Simulation summary

Within DFT (r2SCAN), migration of the helium interstitial in SiC (carborundum) [F-43m, #216] (3C, q=0) is found to have a 3D migration energy barrier Em of 1.57 eV. Within hybrid DFT (HSE06), a vacant oxygen site paired with hydrogen at an interstitial site in monoclinic zirconium oxide (remark: the atom fills the vacancy) is found to have a metastable trap level Et − Ev (2+/1+) of 1.25 eV and a metastable trap depth Ec − Et (2+/1+) of 3.95 eV. Within hybrid DFT (HSE06), the (010) CuBSeS surface [Cc, #9] (top layer S, then B, from the bulk band edges) is found to have an IP of 5.53 eV. Within hybrid DFT (HSE06), a vacancy of O next to interstitial H in wurtzite ZnO [P63mc] (remark: shallow levels aren't counted) is found to have an upper limit of the stable charge-state range of 3 e. Within r2SCAN with HSE06 band edges, a vacant barium site in mazorite (tribarium phosphate) (6c lattice site at (0, 0, 0.21) in reduced coordinates) is found to have a ZPL of the conduction-band-to-defect transition (initial charge state -1) of 5.38 eV, a lattice relaxation energy for electron capture by the -1 charge state of 1.62 eV, a mean energy of the phonons coupled to electron capture by a center of charge -1 of 72 meV, a classical ΔEb for nonradiative electron capture at charge -1 of 2.19 eV, a PL band maximum ħω_max for radiative capture of a CBM electron in charge state -1 of 3.76 eV and a photoluminescence linewidth at room temperature for recombination of a conduction-band electron with the defect in charge state -1 of 0.86 eV. Silicon substituting for indium paired with a vacant gallium site in CuAu-I ordered In0.5Ga0.5As (alloy in an ordered configuration) was studied in hybrid DFT (HSE06) (remark: Si_In–v_Ga can rearrange into a lower defect; shallow levels aren't counted), where its most negative stable charge state equals -2 e. Dilute-limit Mg incorporation in Cr2As [P-62m, #189] was studied in DFT (r2SCAN) (remark: it replaces Cr; with a chemical potential of 0.0 eV for the replaced atom), where its solution energy referenced to the solute's elemental chemical potential equals -0.48 eV. the (010) LaB2O4Cl surface [P-1, #2] (top layer Cl, then La, O and O) was studied in DFT (r2SCAN), where its surface energy equals 0.69 J m⁻².